Zn8Rh2Ni (space group Immm) by DFT-r2SCAN -> average Bader volume per Ni atom 13.4 Å³, average Bader volume per Rh atom 17.8 Å³, average Bader volume per Zn atom 12.6 Å³